DFT results

We ran DFT (PBE) on a (100) slab of Ta₂W (Fmmm, no. 69) (4.8 Å film) and found that its mean density of states in a window of roughly ±0.2 eV centred on E_F is 0.840 states/eV per atom.